Formula	Symmetry	System	Method	Remark	Result
zincblende copper monochloride	#216	under uniaxial strain of +4.5% in the [110] direction, other dimensions fixed	PET-OMAD-S+D3(BJ) (machine-learned potential)	-	energy relative to the unstrained cell 9.042 meV/atom; uniaxial stress, positive in tension 3.618 GPa
Co3NiGeSi3	R3	-1% biaxial strain in the (0001) plane	PET-OMat-S (machine-learned potential)	-	energy relative to the unstrained cell 2.493 meV/atom; mean in-plane stress, positive in tension -3.579 GPa
InGa2N3	#164	-2% [11-20] uniaxial strain	GFN1-xTB (tight binding)	-	energy relative to the unstrained cell 2.467 meV/atom; uniaxial stress, positive in tension -3.363 GPa
Cd4SSe2Te	#8	under uniaxial strain of -3% in the [010] direction, other dimensions fixed	PET-MAD-S 1.6 (machine-learned potential)	-	energy relative to the unstrained cell 6.099 meV/atom; uniaxial stress, positive in tension -2.247 GPa
gallium monotelluride	-	2D form, +0.75% uniaxial strain along the shortest lattice vector	PBEsol	-	energy relative to the unstrained cell 0.285 meV/atom; uniaxial stress, positive in tension 0.431 N/m
Rh2PtRu3	#156	(0001) plane strained biaxially by -3%	PBE	doubtful: it includes the strain energy of another functional's geometry	energy relative to the unstrained cell 108.9 meV/atom
Cd2SSe	#123	-1.6% [001] uniaxial strain	r2SCAN+D4	-	energy relative to the unstrained cell 1.992 meV/atom; uniaxial stress, positive in tension -1.909 GPa
body-centered cubic elemental tantalum	-	(001)-plane biaxial strain: +1.5%, cell clamped out of plane	RPBE	doubtful	energy relative to the unstrained cell 10.95 meV/atom
silicon(IV) oxide	#180	(10-10) plane strained biaxially by +1.5%	MACE-MPA-0 (machine-learned potential)	-	energy relative to the unstrained cell 4.211 meV/atom; mean in-plane stress, positive in tension 3.208 GPa
Si2CGe	Pm	-2.25% biaxial strain in the (001) plane, other dimensions held	PBEsol	doubtful	energy relative to the unstrained cell 15.92 meV/atom
NiPd2Co	#123	(110) plane strained biaxially by +3%	EAM (force field)	-	energy relative to the unstrained cell 18.68 meV/atom; mean in-plane stress, positive in tension 7.456 GPa
Mo4SSe6Te	#6	+3% [010] uniaxial strain	SevenNet-l3i5+D3(BJ) (machine-learned potential)	-	energy relative to the unstrained cell 5.388 meV/atom; uniaxial stress, positive in tension 2.781 GPa
Ni3Pd3CoMn	#115	(001)-plane biaxial strain: +1%, cell clamped out of plane	PET-OMat-S (machine-learned potential)	-	energy relative to the unstrained cell 2.708 meV/atom; mean in-plane stress, positive in tension 3.272 GPa
rutile GeO2	P42/mnm	+0.75% biaxial strain in the (001) plane	PET-OMat-S (machine-learned potential)	-	energy relative to the unstrained cell 1.012 meV/atom; mean in-plane stress, positive in tension 2.161 GPa
Al4P3As	#38	under uniaxial strain of +2.4% in the [010] direction, other dimensions fixed	GFN1-xTB (tight binding)	-	energy relative to the unstrained cell 4.485 meV/atom; uniaxial stress, positive in tension 2.656 GPa
Cr3Ir	Pm-3n	+1.6% uniaxial strain along [110], other dimensions held	r2SCAN	doubtful	energy relative to the unstrained cell 4.210 meV/atom
Ge3Si3N8	#9	(001) plane strained biaxially by +3%	PBEsol	-	energy relative to the unstrained cell 25.40 meV/atom; mean in-plane stress, positive in tension 11.70 GPa
Ga5AlP4As2	Cm	-3% biaxial strain in the (100) plane	GFN1-xTB (tight binding)	-	energy relative to the unstrained cell 13.53 meV/atom; mean in-plane stress, positive in tension -3.322 GPa
Mo2SeS3	-	sheet, -0.8% biaxial strain in its plane	Stillinger-Weber (force field)	-	energy relative to the unstrained cell 1.596 meV/atom; mean in-plane stress, positive in tension -1.108 N/m
TiSn2S3Se3	-	sheet, -1% uniaxial strain along a shortest lattice vector	PET-MAD-S 1.6+D3(BJ) (machine-learned potential)	-	energy relative to the unstrained cell 0.672 meV/atom; uniaxial stress, positive in tension -0.592 N/m
Al2NiTi	#139	+1.5% [001] uniaxial strain	MACE-MPA-0 (machine-learned potential)	-	energy relative to the unstrained cell 0.936 meV/atom; uniaxial stress, positive in tension 1.428 GPa
MgCdZn2S4	P3m1	+2% biaxial strain in the (0001) plane, other dimensions held	SevenNet-0 (machine-learned potential)	-	energy relative to the unstrained cell 7.262 meV/atom; mean in-plane stress, positive in tension 2.489 GPa
Ti2MoNbRu4	Pmmm	-3.6% biaxial strain in the (100) plane, other dimensions held	PET-MAD-S 1.6 (machine-learned potential)	-	energy relative to the unstrained cell 54.18 meV/atom; mean in-plane stress, positive in tension -17.13 GPa
Cd2GeSiO6	R3	+2.4% uniaxial strain along [0001]	r2SCAN	-	energy relative to the unstrained cell 4.218 meV/atom; uniaxial stress, positive in tension 5.191 GPa